Calculated properties

## Pd (Fm$\bar{3}$m), P at an interstitial site, most stable site, P next to 6 Pd
r2SCAN results
remark: run without spin, though r2SCAN would give the crystal moments
shortest P-Pd distance: 2.17 Å
distance of P from the nearest ideal Pd site: 1.96 Å